DFT results

half-Heusler YAuSn | DFT (r2SCAN) (remark: without spin-orbit coupling) | calculated band-gap energy: 0.13 eV
La₂TiO₅ (space group No. 36) | hybrid DFT (HSE06) | calculated band-gap energy: 4.69 eV